First-principles data

Task: estimate the HSE06 result for CuSrLiF6 in P312, #149 (+0.75% axial strain in the [1-100] direction).
Answer: unit cell dimension a 5.174 angstrom, c 5.191 angstrom, mass density 3.773 g/cm³, avg. NN distance r_NN 1.961 angstrom, shortest center-to-vertex distance in the F coordination polyhedron 1.884 angstrom and largest F–ligand distance in the first coordination shell 2.036 angstrom

Task: estimate the WC result for Al9Y2Sr in R-3m, #166 (in the LaY2Al9 lattice).
Answer: electronic density of states near the Fermi level (within about 0.4 eV) 0.466 states/eV per atom

Task: estimate the r2SCAN result for Ba3Ca4O7 in Immm (remark: doubtful).
Answer: m_h* (harmonic average over directions) 0.914 m0

Task: estimate the HSE06 result for Cu2Pd3Mg in P-3m1, #164.
Answer: electronic density of states near the Fermi level (within about 0.2 eV) 0.158 states/eV per atom, G_H 49.40 GPa, Young's modulus E in the Hill approximation 131.7 GPa, elastic stiffness constant C11 224.0 GPa, elastic stiffness constant C12 94.46 GPa and elastic stiffness constant C13 79.05 GPa

Q: What does r2SCAN give for Ru2ZrGe in P4/mmm, #123?
A: The elastic stiffness constant C44 is 93.06 GPa, the Voigt-Reuss-Hill Poisson ratio ν_VRH is 0.315, the speed of sound (longitudinal, polycrystalline) is 5.839 km/s, the isotropic aggregate V_S is 3.035 km/s and the Θ_D (elastic) is 407.7 K.

Task: estimate the LDA result for AuBa2N in R-3m, #166.
Answer: volume 26.1 Å^3/atom

Task: estimate the PET-MAD-S 1.6 (machine-learned potential) result for AlCu2La in R-3m, #166.
Answer: elastic stiffness constant C44 26.91 GPa, Voigt-Reuss-Hill Poisson ratio ν_VRH 0.325, speed of sound (longitudinal, polycrystalline) 4.641 km/s, isotropic aggregate V_S 2.365 km/s and Θ_D (elastic) 292.7 K

Q: What does r2SCAN give for In2Sc3La2N7 in R3m, #160 (in the Y2Sc3In2N7 lattice) (remark: doubtful)?
A: The average electronic part of the relative permittivity is 9.579 and the n_avg (long-wavelength limit, mean over directions) is 3.095.

Task: estimate the PBEsol result for Zn2SnCdTe4 in C2/m, #12 (+3% isotropic strain within the (010) plane).
Answer: lowest q = 0 optical phonon frequency ν_opt (minus sign if imaginary) -39.78 1/cm

Q: What does PET-OMAD-S+D3(BJ) (machine-learned potential) give for 1T-HfSe2 (-1.6% axial strain in the [11-20] direction)?
A: The lowest q = 0 optical phonon frequency ν_opt (minus sign if imaginary) is 106.8 1/cm.

Q: What does DD-r2SCANH give for AlY3GeO8 in Cm, #8?
A: The computed E_g (direct) is 5.812 eV.

Q: What does LDA give for Cd3Mg3Se2Te4 in P3m1, #156 (+0.5% isotropic strain within the (0001) plane)?
A: The volume is 31.1 Å^3/atom.